Computed values

Formula, Space group, Method, Remark, Enthalpy of formation [eV atom⁻¹]
As2 Be1 P2 Sn2 Zn1, "P1, No. 1", PET-OMat-S (machine-learned potential), -, -0.20
Cd1 Cs1 Sb1, "P4/nmm, No. 129", HSE06, -, -0.48
As2 Cd2 Sr1, "R-3m, No. 166", PBEsol, -, -0.43
Ca1 I4 Li2, "C2/m, No. 12", r²SCAN, -, -1.71
LaRh2Si2N, I4/mmm, MS0, -, -1.14
La2Al2TeSe3, Pm, r²SCAN, -, -1.48
Ga1 V5, "Cmmm, No. 65", PBEsol, -, -0.13
Ru4GeSi3, R3, rev-vdW-DF2, doubtful: it includes the strain energy of another functional's geometry, -0.47